DFT results

## zinc-blende indium phosphide, P_{i}, N↑ − N↓ equivalent to 0 μB at q = +3 and 1 μB at q = +2
r2SCAN results
remark: one charge is never the lowest (negative U); one vibration describes it poorly; such barriers missed their lab check, and real ones can be far lower
E_b (Marcus), electron capture, q = +3: 0.07 eV
E_b,p (classical, CC diagram, q = +2 before capture): 0.19 eV
ΔE_b for h⁺ capture (Marcus), initial charge state +2: 0.15 eV